formula; symmetry; functional; magnitude of the Hf quadrupole coupling constant [MHz]; highest Hf NQR frequency [MHz]; zz component of the Ge electric-field-gradient tensor in its principal axis system [×10²¹ V/m²]; Ge-site field-gradient asymmetry parameter; magnitude of the Ge quadrupole coupling constant [MHz]; highest Ge NQR frequency [MHz]
CaHfGeO5; C2/c; r²SCAN; 2616; 552; 2.62; 0.83; 12.4; 1.94